formula & space group & functional & result \\
\hline
YSc2MgC & P4/mmm & r2SCAN & per-atom electron population of the occupied Y(4d) states 2.3; centre of gravity of the occupied Y 4d states with respect to the Fermi energy -1.44 eV; per-atom electron population of the occupied Sc(3d) states 1.8; centre of gravity of the occupied Sc 3d states with respect to the Fermi energy -1.41 eV; per-atom electron population of the occupied C(2p) states 3.6; centre of gravity of the occupied C 2p states with respect to the Fermi energy -2.22 eV \\
Sc$_{2}$Mg$_{3}$Co$_{2}$ & No. 65 & r2SCAN & per-atom electron population of the occupied Sc(3d) states 2.0; centre of gravity of the occupied Sc 3d states with respect to the Fermi energy -1.76 eV; per-atom electron population of the occupied Co(3d) states 7.9; centre of gravity of the occupied Co 3d states with respect to the Fermi energy -2.12 eV \\
TaGeSi & No. 153 & r2SCAN & per-atom electron population of the occupied Ta(5d) states 4.3; centre of gravity of the occupied Ta 5d states with respect to the Fermi energy -3.08 eV; per-atom electron population of the occupied Ge(4s) states 1.3; centre of gravity of the occupied Ge 4s states with respect to the Fermi energy -9.35 eV; per-atom electron population of the occupied Ge(4p) states 2.7; centre of gravity of the occupied Ge 4p states with respect to the Fermi energy -4.60 eV \\
alpha-NaFeO2-type KCeS$_{2}$ & - & r2SCAN+rVV10 & per-atom electron population of the occupied K(3p) states 6.0; VBM-referenced center of mass of the occupied K 3p partial DOS -14.46 eV; per-atom electron population of the occupied Ce(5d) states 1.7; per-atom electron population of the occupied Ce(4f) states 1.2; VBM-referenced center of mass of the occupied Ce 4f partial DOS -0.33 eV; per-atom electron population of the occupied S(3p) states 4.8 \\
Li$_{2}$Ca$_{4}$Si$_{4}$O$_{13}$ & No. 2 & r2SCAN & per-atom electron population of the occupied Si(3p) states 0.9; VBM-referenced center of mass of the occupied Si 3p partial DOS -4.05 eV; per-atom electron population of the occupied O(2p) states 5.3; VBM-referenced center of mass of the occupied O 2p partial DOS -2.40 eV \\
Ca$_{3}$Cu$_{2}$Sn$_{3}$ & No. 63 & r2SCAN & per-atom electron population of the occupied Cu(3d) states 9.8; centre of gravity of the occupied Cu 3d states with respect to the Fermi energy -3.00 eV; per-atom electron population of the occupied Sn(5s) states 1.6; centre of gravity of the occupied Sn 5s states with respect to the Fermi energy -7.23 eV; per-atom electron population of the occupied Sn(5p) states 3.7; centre of gravity of the occupied Sn 5p states with respect to the Fermi energy -2.06 eV \\
La3Ag4Sn2Ge2 & Immm & r2SCAN & per-atom electron population of the occupied Ge(4p) states 3.0; centre of gravity of the occupied Ge 4p states with respect to the Fermi energy -2.27 eV \\
ordered Sn$_{0.5}$Si$_{0.5}$F$_{3}$ & No. 15 & r2SCAN & per-atom electron population of the occupied F(2p) states 5.6; VBM-referenced center of mass of the occupied F 2p partial DOS -3.71 eV \\
BaIn$_{2}$GaGe & No. 44 & r2SCAN & per-atom electron population of the occupied Ga(4s) states 1.4; centre of gravity of the occupied Ga 4s states with respect to the Fermi energy -5.72 eV; per-atom electron population of the occupied Ga(4p) states 2.1; centre of gravity of the occupied Ga 4p states with respect to the Fermi energy -3.20 eV; per-atom electron population of the occupied Ge(4s) states 1.4; centre of gravity of the occupied Ge 4s states with respect to the Fermi energy -8.73 eV \\
Sc$_{7}$Sb$_{2}$Te$_{2}$ & No. 44 & r2SCAN & per-atom electron population of the occupied Te(5s) states 1.7; centre of gravity of the occupied Te 5s states with respect to the Fermi energy -12.78 eV; per-atom electron population of the occupied Te(5p) states 4.6; centre of gravity of the occupied Te 5p states with respect to the Fermi energy -4.51 eV \\
Fe$_{3}$Co$_{5}$ & No. 107 & r2SCAN & per-atom electron population of the occupied Fe(3d) states 6.7; centre of gravity of the occupied Fe 3d states with respect to the Fermi energy -3.12 eV; per-atom electron population of the occupied Co(3d) states 7.7; centre of gravity of the occupied Co 3d states with respect to the Fermi energy -3.14 eV \\
Sc$_{10}$Ge$_{3}$Bi$_{3}$ & No. 189 & r2SCAN & per-atom electron population of the occupied Sc(3d) states 1.9; centre of gravity of the occupied Sc 3d states with respect to the Fermi energy -1.65 eV; per-atom electron population of the occupied Ge(4s) states 1.5; centre of gravity of the occupied Ge 4s states with respect to the Fermi energy -8.70 eV; per-atom electron population of the occupied Ge(4p) states 3.4; centre of gravity of the occupied Ge 4p states with respect to the Fermi energy -2.48 eV \\
TmCuSb$_{2}$ & No. 129 & r2SCAN & per-atom electron population of the occupied Tm(5d) states 2.3; centre of gravity of the occupied Tm 5d states with respect to the Fermi energy -3.08 eV; per-atom electron population of the occupied Cu(3d) states 9.8; centre of gravity of the occupied Cu 3d states with respect to the Fermi energy -3.29 eV; per-atom electron population of the occupied Sb(5s) states 1.6; centre of gravity of the occupied Sb 5s states with respect to the Fermi energy -9.77 eV \\
Sc3AgAl3Si2 & P-62m & r2SCAN & per-atom electron population of the occupied Si(3p) states 3.2; centre of gravity of the occupied Si 3p states with respect to the Fermi energy -3.49 eV \\
Sb2OSe2 & Cmc21 & r2SCAN & per-atom electron population of the occupied Sb(5s) states 1.8; VBM-referenced center of mass of the occupied Sb 5s partial DOS -8.14 eV; per-atom electron population of the occupied Sb(5p) states 1.9; VBM-referenced center of mass of the occupied Sb 5p partial DOS -4.03 eV; per-atom electron population of the occupied O(2p) states 4.9; VBM-referenced center of mass of the occupied O 2p partial DOS -4.37 eV \\
InHfNbO6 & P-31c & r2SCAN & per-atom electron population of the occupied Nb(4d) states 2.5; VBM-referenced center of mass of the occupied Nb 4d partial DOS -3.48 eV; per-atom electron population of the occupied O(2p) states 4.9; VBM-referenced center of mass of the occupied O 2p partial DOS -2.07 eV \\
La3Pd2Sn7 & Cmmm & r2SCAN & per-atom electron population of the occupied Sn(5s) states 1.4; centre of gravity of the occupied Sn 5s states with respect to the Fermi energy -7.40 eV; per-atom electron population of the occupied Sn(5p) states 2.6; centre of gravity of the occupied Sn 5p states with respect to the Fermi energy -2.76 eV \\
Tl2IF & Pnma & r2SCAN+rVV10 & per-atom electron population of the occupied F(2p) states 5.6; VBM-referenced center of mass of the occupied F 2p partial DOS -3.32 eV \\
C$_{8}$H$_{12}$CaN$_{2}$O$_{8}$ & No. 14 & r2SCAN+rVV10 & per-atom electron population of the occupied H(1s) states 0.5; VBM-referenced center of mass of the occupied H 1s partial DOS -5.53 eV \\
CsTl$_{6}$Bi$_{2}$ & No. 123 & r2SCAN+rVV10 & per-atom electron population of the occupied Cs(5p) states 6.0; centre of gravity of the occupied Cs 5p states with respect to the Fermi energy -9.49 eV; per-atom electron population of the occupied Tl(6s) states 1.6; centre of gravity of the occupied Tl 6s states with respect to the Fermi energy -5.82 eV; per-atom electron population of the occupied Tl(6p) states 1.5; per-atom electron population of the occupied Bi(6s) states 1.8 \\
NaAuUSe$_{3}$ & No. 63 & r2SCAN+rVV10 & per-atom electron population of the occupied Au(5d) states 9.5; VBM-referenced center of mass of the occupied Au 5d partial DOS -4.41 eV; per-atom electron population of the occupied U(6d) states 2.5; per-atom electron population of the occupied U(5f) states 2.9; VBM-referenced center of mass of the occupied U 5f partial DOS -0.72 eV; per-atom electron population of the occupied Se(4p) states 4.5 \\
C$_{5}$H$_{5}$BrClN & No. 29 & r2SCAN+rVV10 & per-atom electron population of the occupied C(2p) states 2.8; VBM-referenced center of mass of the occupied C 2p partial DOS -5.16 eV; per-atom electron population of the occupied H(1s) states 0.6; VBM-referenced center of mass of the occupied H 1s partial DOS -6.12 eV; per-atom electron population of the occupied N(2p) states 3.5; VBM-referenced center of mass of the occupied N 2p partial DOS -6.78 eV \\
C$_{20}$H$_{20}$N$_{2}$O$_{8}$Zn & No. 2 & r2SCAN+rVV10 & per-atom electron population of the occupied N(2p) states 3.4; VBM-referenced center of mass of the occupied N 2p partial DOS -4.88 eV; per-atom electron population of the occupied H(1s) states 0.6; VBM-referenced center of mass of the occupied H 1s partial DOS -6.46 eV; per-atom electron population of the occupied Zn(3d) states 10; VBM-referenced center of mass of the occupied Zn 3d partial DOS -4.67 eV \\
RbCdRhCl$_{6}$ & No. 149 & r2SCAN+rVV10 & per-atom electron population of the occupied Rb(4p) states 6.0; VBM-referenced center of mass of the occupied Rb 4p partial DOS -9.39 eV; per-atom electron population of the occupied Cd(4d) states 10; VBM-referenced center of mass of the occupied Cd 4d partial DOS -7.13 eV; per-atom electron population of the occupied Rh(4d) states 7.6; VBM-referenced center of mass of the occupied Rh 4d partial DOS -1.93 eV \\